DFT results

The recoil ejection of H from the surface of Si(111), with one H on each top Si atom, then modified (added H: 3.5 per nm²) (kick along the outward normal to the H atom, which has 1 H-Si bond to the surface and is outermost, 1.15 nm² cell at 0 K, one trajectory after a recoil of 4.112 eV) was studied in r2SCAN molecular dynamics, where its kinetic energy of the H along the normal (at 1.98 fs) equals 3.28 eV, its kinetic energy of the H along the normal (at 4.35 fs) equals 1.88 eV, its kinetic energy of the H along the normal (at 7.54 fs) equals 0.86 eV, its kinetic energy of the H along the normal (at 11.76 fs) equals 0.44 eV and its kinetic energy of the H along the normal (at 18.93 fs) equals 0.22 eV.